DFT results

According to HISS, bismuth replacing phosphorus in Sn₃Zr₅P (space group P6₃/mcm) (1 in 4) has a N(E) within ~0.4 eV of E_F of 0.374 states/eV per atom.